r2SCAN linear response, mean field predicts that RaRu2O6 (space group P-31m) has a mean-field Néel temperature T_N from linear-response theory of 942 K.

r2SCAN+U+rVV10 gives LiNiBr<sub>3</sub> (space group R3c, No. 161) a formation energy per atom of -1.03 eV per atom.

DFT (r2SCAN) predicts that KCuScSe<sub>3</sub> (space group Cmcm, No. 63) has a density of 4.35 g/cc, an E<sub>compound</sub> − E<sub>competing</sub> phases of 21 meV/atom, an atomisation energy per atom of 4.02 eV per atom and a density of states at the Fermi level of 0.67 per eV per atom.

DFT (r2SCAN) predicts that MoRhP (space group Pnma, No. 62) has an average volume per atom of 13.6 A^3/atom.

DFT (r2SCAN) gives EuHfS3 (space group Pnma) a magnetic moment per atom of 0.00 Bohr magnetons per atom.

r2SCAN+U gives CsFeMo2O8 (space group P-3m1, no. 164) a density of 3.71 g/cc and an E<sub>compound</sub> − E<sub>competing</sub> phases of -11 meV/atom.

r2SCAN+rVV10 predicts that BiCuP<sub>2</sub>Se<sub>6</sub> (space group R-3, No. 148) (remark: the crystal is unstable) has an energy to release solid Se of 0.00 eV per Se atom.

r2SCAN+rVV10 gives Cs<sub>2</sub>AuICl<sub>6</sub> (space group I4/mmm, No. 139) a formation energy per atom of -1.25 eV per atom.

DFT (r2SCAN) gives ZrNi<sub>5</sub> (space group P6/mmm, No. 191) an average volume per atom of 12.5 A^3/atom.

DFT (r2SCAN) predicts that Ba<sub>2</sub>BiInSe<sub>5</sub> (space group Cmc2<sub>1</sub>, No. 36) has a magnetic moment per atom of 0.00 Bohr magnetons per atom.

DFT (r2SCAN) predicts that beta-zinc(II) oxalate has a magnetic moment per atom of 0.00 Bohr magnetons per atom.

r2SCAN+D3 predicts that SiH4 (space group P21/c) has a crystal lattice energy of 20.3 kJ mol⁻¹.